First-principles data

Compound  Symmetry  Functional  Result
tetragonal Nb$_{2}$IrCo  P4/mmm, tetragonal  MACE-MPA-0 (machine-learned potential)  bulk modulus K 225 GPa
TaSbO5  Cmmm  revPBE  hole effective mass (harmonic mean over directions) 2.360 m0; configurational energy (Cmcm ordering taken as zero) 12.40 meV per atom